With r²SCAN+rVV10, we obtain for the reaction Ta-N + CH3OH → Ta-OCH3 + H-N of one molecule with one Ta-N bond in amorphous Ta3N5 (at one 1.98 Å bond picked for a low transition state, with the attacked Ta bonded to 5 N, and the leaving N to 3 Ta at angles of 95° and 159° to the bond, with the molecule beside it, before it reacts) (remark: a learned potential made the glass; other bonds change too) a distance from the attacked Ta to the leaving N of 2.00 Å, a distance from the attacked Ta to the molecule's O of 4.85 Å, a distance from the molecule's O to the transferred H of 1.04 Å and a distance from the leaving N to the transferred H of 4.84 Å.